crystal, symmetry, case, functional, remark, result
a-InGaO (In:Ga = 2:1), -, "O atom (bonded to 1 In and 2 Ga; 2.93 Å from the defect) at interstitial H (charge +1; as a hydroxyl; nearest metals Ga at 2.4 Å, Ga at 2.4 Å, Ga at 2.4 Å, In at 2.8 Å and In at 2.9 Å)", r2SCAN, such values missed their lab check; a learned potential made the glass, quadrupole coupling C_Q of ¹⁷O 4.53 MHz; field-gradient asymmetry η 0.39
amorphous 5:1:6 indium-gallium-zinc oxide, -, "O atom (bonded to 1 In and 3 Zn; 2.79 Å from the defect) at interstitial H (charge -1; as H on metal; nearest metals Zn at 1.6 Å, Zn at 1.7 Å, In at 3.1 Å, In at 3.4 Å and Zn at 3.4 Å)", r2SCAN, "not checked against measurements; a learned potential made the glass; usually not the lowest form at this charge; includes a lasting rearrangement of the glass; without the cell's charged background, about 0.2 eV higher per unit of positive charge; with the core hole its sign may differ", initial-state O 1s binding-energy shift (relative to its element's mean in the defect-free film) -0.34 eV; initial-state O 1s binding-energy shift (relative to the same atom without the defect) -0.12 eV
titanium monosilicide, Pnma, "interstitial Br diffusion, parallel to [010], the direction of highest diffusivity, in 1 bar HBr + 1 bar H2, treated as a dilute solid solution with no compound phases, at equilibrium Br replaces one Si and pushes it off its site", r2SCAN+rVV10 + harmonic transition-state theory on rescaled r2SCAN geometries and vibrations, "not checked against measurements; the lowest interstitial has a host atom off its site, which may take a high barrier to reach; in the undisturbed crystal it would dissolve less, bind to vacancies more strongly and perhaps move faster; the small cell strains the interstitial, raising its energy; the small cell strains the saddle, raising its energy; one saddle of the network is mostly a move of host atoms, with an assumed prefactor; reaching this path from the most stable site may cost more", log10 of the permeability in atoms/(m s) (100 °C) -97.7; log10 of the permeability in atoms/(m s) (400 °C) -46.8; log10 of the permeability in atoms/(m s) (800 °C) -23.1
"S-covered Rh(100) at a coverage of 10.5 S atoms/nm², starting from the clean surface", -, "reaction 1/2 S2(g) → S(surface), 1.15 nm² surface cell", rev-vdW-DF2//r2SCAN+rVV10, "r2SCAN+rVV10 missed its lab check; a rebuilt layer, which a real surface needn't reach; r2SCAN+rVV10's magnetism here may be an artefact", mean reaction energy (from zero up to this coverage) -2.64 eV; mean reaction energy (from 7.0 per nm² up to this coverage) -0.90 eV
amorphous 2:1:2 indium-gallium-zinc oxide, -, "Ga atom (bonded to 5 O at 1.88 to 2.02 Å), pristine, quenched model 6", LAK on r2SCAN geometries, such values missed their lab check; a learned potential made the glass, quadrupole coupling C_Q of ⁷¹Ga 27.7 MHz
Mo3Si, Pm-3n, "Zn migration by the vacancy mechanism, on Mo's site, paired with a vacancy of Mo", RPBE on r2SCAN geometries, the same calculation in r2SCAN missed its lab check; an upper bound, activation energy of diffusion at a fixed vacancy concentration 1.70 eV
GaAl3P4, P-43m, "Ge on P's site, an ordered alloy", r2SCAN, the spin is unsure, "unpaired electrons (charge +1) 2; unpaired electrons (charge 0) 1; unpaired electrons (charge -1) 0.0; local moment on the Ge atom (charge +1, in its PAW sphere) 0.43 μB"
amorphous 1:3:2 indium-gallium-zinc oxide, -, "Ga atom (neighbours O at 1.83, 1.89 and 1.93 Å; H at 1.55 Å; nearest metal Ga at 3.11 Å; 1.55 Å from the defect) at an O vacancy with one H 3.8 Å away (charge -1; as H on metal; the missing O was bonded to 3 Ga; the metals nearest to the vacant site are Ga at 1.4 Å, In at 2.1 Å, Zn at 2.4 Å, Ga at 3.3 Å and Ga at 3.4 Å)", HSE06 on r2SCAN geometries, "such values missed their lab check; a learned potential made the glass; metals trap two of the electrons, and in HSE06 such forms are almost never as stable as charge +1", quadrupole coupling C_Q of ⁷¹Ga -28.3 MHz; field-gradient asymmetry η 0.39
"CO adsorbate on fluorinated anatase TiO2(001), σ(terminal F) = 4.7 nm⁻²", -, "undissociated, 0.78 molecules/nm²", ωB97M-V//r2SCAN+rVV10, not checked against measurements; the real surface's reconstruction is left out, adsorption energy (negative if bound) -0.19 eV
cubic yttrium(III) oxide, Ia-3, "Ni_{Y}, charge 0, spin 1/2, on the Y site with 6 O at a mean 2.28 Å, about Ci symmetry, nucleus: Y with 6 O at 2.23 to 2.34 Å, 3.96 Å from the atom with the most spin, mean of 2 alike", PBEsol on HSE06 geometries, hardly checked against measurements for such a metal; the isotropic part lacks core polarization, isotropic ⁸⁹Y hyperfine coupling a -0.08 MHz; axial ⁸⁹Y hyperfine coupling b (A∥ = a + 2b) 0.04 MHz
a-InZnO (In:Zn = 1:5), -, "O atom (bonded to 3 Zn; to 4 Zn without the defect; 1.56 Å from the defect) at interstitial H (charge +1; as a hydroxyl; nearest metals Zn at 2.4 Å, Zn at 2.5 Å, Zn at 2.5 Å, Zn at 2.6 Å and In at 2.7 Å)", LAK on r2SCAN geometries, "such values missed their lab check; a learned potential made the glass; the sign means little, as η is near 1", quadrupole coupling C_Q of ¹⁷O -2.93 MHz
F_O in amorphous In-Ga-Zn-O (In:Ga:Zn = 1:1:2), -, "O site coordinated by two Zn (1.98, 2.13 Å) and two In (2.11, 2.21 Å) in the pristine host", HSE06, a learned potential made the glass; not checked against measurements; one site in one model, "Fermi level, counted upwards from the conduction band minimum, at which the ion takes two electrons and parts into a neutral O vacancy and a distant ion (charge +1) 0.64 eV"
second transition state in the aqueous cleavage of the Si-O bond of Si(OH)2-O in the ring Si(OH)2O(SiH2O) (a cluster model of strained SiO2) by OH⁻ with N(CH3)4⁺, -, "3 further explicit waters, etchant at 1 mol/L, its parts already together, associative path; at this point: Si-O breaks", ωB97M-V/SMD//B3LYP-D4, -, Si-O Wiberg bond order (bond to the leaving group) 0.31; intrinsic atomic orbital charge on the central Si 1.85 e; intrinsic atomic orbital charge on the leaving O -1.06 e
zinc-blende gallium(III) phosphide, F-43m, Nb_{Ga}, DD-RSH-CAM, -, emission width at 300 K (electron capture at charge +1) 0.22 eV
Ta2Si, I4/mcm, "free-standing 0.48 nm diameter [110] nanowire, 10 atoms per repeat, as Ta6Si4", PBEsol on rescaled r2SCAN geometries, this method missed its lab check on elements' work functions, work function 3.88 eV
OH-terminated α-cristobalite SiO2(101) bearing 4.9 single Si–OH groups per square nanometer, -, "surface O atom (bonded to Si, and to Ga of the adsorbate; 0.3 Å below the adsorbate-free surface's top heavy atom) beside the adsorbed product of the step O-GaEt2* → O-Ga(CH2CH2)* + C2H6 (earlier: GaEt3 binds at O-H and loses Et as C2H6), surface coverage 0.61 nm⁻²", r2SCAN+rVV10, the product may have lower forms, bond length O-Si 1.59 Å; bond length O-Ga (to the adsorbate) 1.79 Å
diamond cubic silicon, -, "In_{Si}-Co_{i} complex, charge 0, spin 1, about C3v symmetry, nucleus: In with 4 Si at 2.47 to 2.59 Å and 1 Co at 2.57 Å, part of the defect, 2.57 Å from the atom with the most spin", r2SCAN on HSE06 geometries, the isotropic part lacks core polarization; in a test radical the isotropic part was over 25% off the all-electron value, isotropic ¹¹⁵In hyperfine coupling a -8.13 MHz; axial ¹¹⁵In hyperfine coupling b (A∥ = a + 2b) -12.9 MHz
Hf0.5Zr0.5O2 in space group Pca2₁ (No. 29), -, "film orientation (101), biaxial strain +1%, one Hf16Zr16O64 SQS, switching path: uniform, via Pbcm, oxygen through the cation planes", LDA, the same calculation in r2SCAN+rVV10 missed its lab check; real films switch at far lower fields, intrinsic coercive field from the path's steepest slope (forward) 17.7 MV/cm; intrinsic coercive field from the path's steepest slope (backward) 17.7 MV/cm
wurtzite GaN, P63mc, "Mn on Ga's site next to Si on Ga's site, charge 0, Cs symmetry, local vibrational mode: the 3rd highest of 8, mainly a stretch of N-Si", r2SCAN, may lie within the host's longitudinal optical band, isotope shift of the harmonic wavenumber (³⁰Si in place of ²⁸Si at the defect's Si) -3.3 cm-1; isotope shift of the harmonic wavenumber (¹⁵N in place of ¹⁴N at an N 1.78 Å from the defect's Si) -14.2 cm-1
"the first transition state in the aqueous cleavage of the Si-Si bond of Si(OH)-Si at a corner of a ten-atom cage cut from silicon and capped with H, as on a (111) face (a cluster model of silicon) by F⁻ with NH4⁺", -, "3 further explicit waters, etchant at 1 mol/L, its parts already together, associative path; at this point: Si-F forms", B3LYP-D4/C-PCM, -, Si-Si distance (bond to the leaving group) 2.424 Å; magnitude of the imaginary frequency 123 cm-1; Si-F distance (forming bond) 2.163 Å; angle between the forming bond and the bond to the leaving group 176 degrees
Ni(CH2CHCH2)2 adsorbed on Ni-terminated δ-Ni2Si(100) (axes b < a < c) precovered with 13.4 Si per nm², -, 1.05 nm² cell, optB88-vdW//rev-vdW-DF2, the same calculation in rev-vdW-DF2 missed its lab check on clean surfaces; the surface itself rearranges; the clean surface was searched harder than the layer; it binds differently on the clean surface, change in adsorption energy from the clean surface (positive if weaker) 0.08 eV
4H-SiC(0001) surface with 1 ML OH (one per outermost Si atom), -, "ordered monolayer of the aminosilane C8H21NSi (O-H* + R-SiMe2(NMe2) → O-SiMe2R* + HNMe2, R = butyl), coverage 2.04 molecules nm⁻², 1 per surface cell", rev-vdW-DF2, not checked against measurements; on the hexagonally stacked one of this polytype's two terraces, "reaction energy per molecule (from the uncoated surface and the gas, negative if favourable) -0.56 eV; reaction energy per area (from the uncoated surface and the gas, negative if favourable) -1.1 eV/nm²"
Tm-doped polar orthorhombic ZrO2 (Pca2₁) with Tm on 6.25% of cation sites and charge-compensating vacancies on 1.56% of O sites, -, "zero external stress, single Zr30Tm2O63 SQS cell, concerted ferroelectric switching by O migration across the cation layers via Pbcm", r2SCAN+rVV10, this method missed its lab check; real films switch at far lower fields, intrinsic coercive field from the path's steepest slope (forward) 15.3 MV/cm; intrinsic coercive field from the path's steepest slope (backward) 14.0 MV/cm
an N vacancy with added H near the interface of Si3N4 on Si(001), -, 3.7 Å into the amorphous Si3N4 from interface 1, HISS, one site in one model; not checked against measurements, passivation reaction energy (negative if exothermic) exchanging atoms with H2 molecules (Fermi level at mid-gap of Si) -0.91 eV
"hydroxylated α-Al2O3(0001), with 15.3 bridging OH per nm²", -, "N atom (in C4H13AlN; bonded to 3 C and Al) of the adsorbed product of the step O-H* + AlH3(NEtMe2) → O-AlH2(NEtMe2)* + H2, coverage 0.73 per nm²", HSE06 ΔSCF on r2SCAN+rVV10 geometries, "its lab check passed, but had no case like this; the product may have lower forms", "core-level N 1s binding energy (from the vacuum level of the adsorbate-free surface, calibrated to one measured line) 404.50 eV"
Al(dmap)I2 adsorbed on Al-terminated NiAl(100), -, dmap: 1-dimethylamino-2-propoxide, r2SCAN+rVV10//rev-vdW-DF2, "the same calculation in rev-vdW-DF2 missed its lab check; some starts fell apart, so it may be short-lived", "adsorption energy (negative if bound) -3.08 eV; formation energy (against Al(s), CH4(g), H2O(g), NH3(g), HI(g) and H2(g)) -1.97 eV"
transition state of the gas-phase protolysis ScCp3 + CH3OH → Sc(CH3O)Cp2 + CpH, -, via the spin-singlet route, ωB97X-D3(BJ), -, H-C distance (forming bond) 1.34 Å; H-C Mayer bond order (forming bond) 0.55
zinc-blende aluminum antimonide, -, "Cu_{i}, charge state +1", PBEsol (partly with r2SCAN force constants) + T-matrix, "not checked against measurements; the defect's scattering is probably a little low; a charged defect's resonance can depend on the cell's size; rough, as an atom is too loosely held to be harmonic", "lowest resonant phonon-scattering frequency (sharp or broad, from the scattering phase shifts) 1.3 THz"
diffusion of niobium along the Σ3 (112)[1-10] symmetrical tilt grain boundary in body-centered cubic molybdenum, -, -, RPBE, the same calculation in r2SCAN missed its lab check, "activation energy including any defect formation (along [1-10]) 3.70 eV; activation energy including any defect formation (along [11-1]) 3.58 eV; activation energy in the easiest direction minus the bulk's -0.40 eV; activation energy in the easiest direction minus the bulk's, plus the segregation energy -0.36 eV"
the aqueous cleavage of the Sn-O bond of Sn(CH3)2(OH)-OSn(OH)2CH3 (a cluster model of a tin-oxo resist) by F⁻, -, "3 further explicit waters, etchant at 1 mol/L, a path on which the metal first binds the new group", ωB97M-V/SMD//B3LYP-D4, "this method missed its lab check; the change with temperature is unreliable; rough, as its top isn't a saddle; the metal has fewer neighbors than in many solids, so may react far more easily than its film; the metal may hold too few waters; ωB97M-V's barriers on metals are below measured ones; forms with a further bridge, which can be much lower, were left out", "Gibbs energy barrier at 80 °C (largest rise from the reactants or any minimum reached first) 28.0 kJ/mol; log10 of the Eyring rate per bond in s⁻¹ (80 °C, 1 mol/L of etchant) 8.7"
clean Pt(111), -, "Mo atom (bonded to 2 O and 2 Cl, and to 2 Pt of the surface) of intact adsorbed MoO2Cl2, surface coverage 0.94 nm⁻²", RPBE ΔSCF on r2SCAN+rVV10 geometries, "not checked against measurements; partly dissociated, with a bond stretched by over 18%; less sure for a transition metal in a compound", "core-level Mo 3d5/2 binding-energy shift (relative to Mo bonded to 2 O and 2 Cl in gaseous MoO2Cl2, after adding the adsorbate-free surface's work function) -3.99 eV"
copper dialuminide, I4/mcm, "Sc diffusing by the vacancy mechanism, substitutional on the Al site, paired with V_Al", RPBE on r2SCAN geometries, not checked against measurements; an upper bound; activation energies built on it missed their lab check, migration barrier (within the (110) plane) 1.61 eV; upper bound on the migration barrier (in all three dimensions) 2.14 eV; top of the highest hop in which the guest moves (above the lowest guest-vacancy pair) 1.42 eV